Computed values

[SevenNet-0 (machine-learned potential)] Co2Hf3Si4 (space group C2/m, no. 12), neutral Co monovacancy, 27-atom cell, from the pure elements: defect formation energy = 1.7 eV